Calculated properties

Formula & Space group & Case & Theory & Remark & Result \\
\hline
low-density a-InGaZnO$_4$ model with ρ = 4.75 g·cm⁻³ & - & O atom (neighbours Ga at 1.83 Å (which has 4 O), Ga at 1.84 Å (4 O), Zn at 1.99 Å (4 O)), pristine, quenched model 1 & HSE06 ΔSCF on r2SCAN geometries & not checked against measurements; a learned potential made the glass & E$_B$(O 1s) − ⟨E$_B$(O 1s, defect-free film)⟩ 0.55 eV \\
amorphous SiO$_2$ surface with Si-CH$_3$ species at an areal density of 4.1 nm⁻² & - & O atom (in C11H20O2; bonded to H and C; donating an H bond to O) of reacted 2,2,6,6-tetramethyl-3,5-heptanedione (enol) (turned into C12H23O2 (with CH3 from the slab, on Si)), surface concentration Γ = 0.34 nm⁻² & r2SCAN ΔSCF on r2SCAN+rVV10 geometries & not checked against measurements; one small patch, and a learned potential made the glass; other products may be lower & core-level O 1s binding-energy shift (relative to O bonded to H and C in gaseous Hthd) -0.99 eV; initial-state part of the O 1s shift (relative to O bonded to H and C in gaseous Hthd) -0.45 eV; final-state (screening) part of the O 1s shift (relative to O bonded to H and C in gaseous Hthd) -0.54 eV \\
hydroxylated monoclinic HfO$_2$(001) surface (7.6 bridging OH/nm²) & - & O atom (in C5H7O2; bonded to C, and to Hf of the surface) of reacted acetylacetone (enol) (split into C5H7O2 (on Hf) and H (on O)), surface concentration Γ = 0.95 nm⁻² & PBEsol ΔSCF on r2SCAN+rVV10 geometries & not checked against measurements; other products may be lower & O 1s core-level shift vs. C-bonded O in gaseous Hacac -0.86 eV \\
Hf0.5Zr0.5O2/SiO2 on Si(001) & - & O atom (bonded to 2 Zr at 2.03 to 2.09 Å and 1 Hf at 2.12 Å; 4.1 Å into the amorphous Hf0.5Zr0.5O2 from the SiO2/Hf0.5Zr0.5O2 interface nearest the channel's upper face) in a stack & r2SCAN ΔSCF on HSE06 geometries & atoms' shifts narrowly missed their lab check; one small model of the interface; a final state kept from drawing electrons into an empty level; includes this model's interface dipole & ΔE$_B$(O 1s) relative to the average inside the amorphous SiO$_2$ on the upper channel face -1.18 eV \\
amorphous indium gallium zinc oxide with an atomic ratio of In:Ga:Zn = 2:1:3 & - & O atom (neighbours Zn at 1.85 Å (which has 3 O), Zn at 1.99 Å (4 O), In at 2.25 Å (6 O); 3.67 Å from the defect) at interstitial H (charge -1; as H on metal; nearest metals In at 1.8 Å, In at 2.5 Å, In at 2.9 Å, In at 3.2 Å and Zn at 3.3 Å) & LAK ΔSCF on r2SCAN geometries & not checked against measurements; a learned potential made the glass; usually not the lowest form at this charge; without the cell's charged background, about 0.2 eV higher per unit of positive charge & E$_B$(O 1s) − ⟨E$_B$(O 1s, defect-free film)⟩ -0.34 eV \\
a-Al$_2$O$_3$ functionalized with OH at 7.2 groups/nm² & - & O atom (bonded to C and Si, and to Al of the surface) of intact adsorbed SiMe3(OEt), surface concentration Γ = 0.90 nm⁻² & PBEsol ΔSCF on r2SCAN+rVV10 geometries & not checked against measurements; one small patch, and a learned potential made the glass; the surface is metastable, as it has a lower form & core-level O 1s binding-energy shift (relative to O bonded to C and Si in gaseous SiMe3(OEt)) 0.97 eV \\
zinc blende GaAs & F$\bar{4}$3m & point defect O$_\text{i}$, charge 0, atom: O with 1 As at 1.76 Å and 1 Ga at 1.83 Å, part of the defect & PBEsol ΔSCF on r2SCAN geometries & such values missed their lab check; one k-point can split like atoms by about 0.3 eV; less sure, as charge may have moved towards the hole & O 1s BE shift referenced to the oxygen-on-arsenic defect with charge +1 -0.92 eV \\
wurtzite ZnO & P63mc & P on O's site, charge -1, atom: O with 4 Zn at 1.95 to 2.00 Å, 3.4 Å from the defect & r2SCAN ΔSCF & such values missed their lab check & O 1s core-level shift relative to the perfect crystal -0.58 eV; initial-state component of the oxygen 1s XPS chemical shift, referenced to the defect-free host -0.52 eV; final-state relaxation contribution to the O 1s BE shift from the perfect-lattice value -0.06 eV \\